First-principles data

We ran r²SCAN on LiNbO3-type magnesium metastannate and found that its in-plane (ab) hole effective mass is 3.0 m_0 and its effective hole mass along the crystallographic c axis is 2.9 m_0.
When LiKBr2 (No. 63) is calculated with r²SCAN+rVV10, the effective hole mass along the crystallographic c axis is 0.51 m_0, the m*_h,b is 8.8 m_0 and the hole effective mass along [100] is 34 m_0.
We ran r²SCAN on Y3CmS6 (No. 11) and found that its hole mass m_h at 2 degrees from [10−1] is 0.36 m_0, its m*_h,b is 1.6 m_0 and its hole mass m_h at 3 degrees from [101] is 2.1 m_0.
When C16H12ClNOS (No. 2) is calculated with r²SCAN+rVV10, the valence-band hole effective mass at an angle of 15° to a is 2.4 m_0, the effective mass of holes at 16° to the ab-plane normal is 10 m_0 and the hole effective mass at 6° from the normal to the ac plane is 18 m_0.
We ran r²SCAN on Ho3GaS6 (Cmc21) and found that its hole effective mass along [100] is 0.37 m_0, its effective hole mass along the crystallographic c axis is 0.90 m_0 and its m*_h,b is 32 m_0.
We ran r²SCAN on PdKCsF6 (No. 156) and found that its in-plane (ab) hole effective mass is 21 m_0 and its effective hole mass along the crystallographic c axis is 9.6 m_0.
When Sr2Np2N5 (Ima2) is calculated with r²SCAN, the m*_h,b is 3.6 m_0 and the effective hole mass along the crystallographic c axis is 8.8 m_0.
We ran r²SCAN+rVV10 on SnScRbI6 (No. 149) and found that its in-plane (ab) hole effective mass is 4.8 m_0 and its effective hole mass along the crystallographic c axis is 4.6 m_0.
When MnZnLi4O6 (No. 5) is calculated with r²SCAN+U, the m*_h,b is 1.4 m_0, the valence-band hole effective mass at an angle of 4° to a is 1.6 m_0 and the effective mass of holes at 4° to the ab-plane normal is 15 m_0.
When Cr2GaYSr2O7 (No. 46) is calculated with r²SCAN+U, the hole effective mass along [100] is 0.56 m_0, the m*_h,b is 11 m_0 and the effective hole mass along the crystallographic c axis is 11 m_0.
When MnZn3Se4 (No. 121) is calculated with r²SCAN, the in-plane (ab) hole effective mass is 1.4 m_0 and the effective hole mass along the crystallographic c axis is 0.69 m_0.
We ran r²SCAN+rVV10 on SnAu2S3 (No. 36) and found that its effective hole mass along the crystallographic c axis is 0.59 m_0, its hole effective mass along [100] is 0.89 m_0 and its m*_h,b is 1.6 m_0.